DFT results

MgGa2S4 [I-4] by r²SCAN -> valence-band separation Ev1 − Ev2 0.02 eV
BaSrYBiO6 [F-43m] by r²SCAN -> valence-band separation Ev1 − Ev2 0.00 eV